crystal & space group & theory & remark & E$_{form}$ [eV atom⁻¹] \\
\hline
Mg$_{3}$Zn$_{3}$Se$_{4}$O$_{2}$ & R32 & SCAN & - & -1.1 \\
CPb$_{3}$ & Pmmn & OFR2 & doubtful: it includes the strain energy of another functional's geometry & 0.8 \\
BaSr$_{2}$Lu$_{2}$O$_{5}$Te & I4mm & GGA-PBEsol & - & -3.0 \\
Al$_{4}$PN$_{3}$ & Pm$\bar{3}$m & PET-OMAD-S (machine-learned potential) & - & -0.6 \\
alpha-TcCl$_{3}$ & - & r2SCAN+rVV10 & - & -1.0 \\
MoCr$_{3}$Rh$_{4}$ & I4/mmm & r²SCAN & not the ground state; doubtful: it includes the strain energy of another functional's geometry & 0.0 \\
Sc$_{2}$SiSe & R$\bar{3}$m & LDA & doubtful: it includes the strain energy of another functional's geometry & -1.2 \\
LiAuH2 & R-3m & r2SCAN+D3(BJ)-ATM & - & -0.3 \\
Sr$_{3}$PbSb$_{2}$O & I4mm & LAK & doubtful: it includes the strain energy of another functional's geometry & -1.4 \\
Pd$_{4}$CuIn & C2/m & HSE & doubtful: it includes the strain energy of another functional's geometry & -0.4 \\
InGaS$_{3}$ & Cmc2$_{1}$ & rev-vdW-DF2 & - & -0.7 \\
Al$_{2}$Mo$_{5}$ & R$\bar{3}$m & PET-OMat-S (machine-learned potential) & - & -0.1 \\